Calculated properties

paraguanajuatite (Bi<sub>2</sub>Se<sub>3</sub>), antimony on the bismuth site (Sb<sub>Bi</sub>)
functional: r2SCAN+rVV10
Bader charge of the Sb atom (defect charge 0): 1.00 e

Ge<sub>4</sub>Se<sub>3</sub>S (P-1, No. 2), antimony on the germanium site (Sb<sub>Ge</sub>), at the 2i position of the ordered alloy, a site surrounded by 1 S and 2 Se atoms at 2.53 Å on average
functional: r2SCAN+rVV10
Bader charge of the Sb atom (defect charge +1): 1.05 e
Bader charge of the Sb atom (defect charge -1): 0.52 e